{"formula": "AcMgSi", "sg": "P63/mmc", "xc": "r²SCAN", "formation energy per atom [eV per atom]": -0.5}
{"formula": "H2N–Si–Si(O)–F dimers at +0.5% strain", "xc": "VASP (PBE, half hole)", "O(1s) core-electron binding energy shift [eV]": -1.51, "Si 2p CLS (right atom) [eV]": 1.37}
{"formula": "LuZrOs2", "sg": "Fm-3m", "case": "(311) facet", "xc": "r²SCAN", "workfunction [eV]": 3.4}
{"formula": "ordered In0.25Ga0.75N", "sg": "Pmn2_1", "xc": "r²SCAN", "mean atomic volume [Å^3/atom]": 12}